DFT results

When a (110)-oriented Ra2PdAu surface (Fm-3m) is calculated with DFT (r2SCAN), the surface energy σ is 0.45 J/m^2.
We ran r2SCAN+rVV10 on a (001)-oriented KRh2Sb2 surface (I4/mmm) (terminated at a different atomic plane) and found that its surface energy σ is 0.55 J/m^2.
We ran DFT (r2SCAN) on a (100)-oriented Sc3PbC surface (Pm-3m) and found that its surface energy σ is 1.28 J/m^2.
When a (001)-oriented ordered LaCoGe0.5Si0.5 surface (P4/nmm) (without spin polarization) is calculated with DFT (r2SCAN), the surface energy σ is 0.38 J/m^2.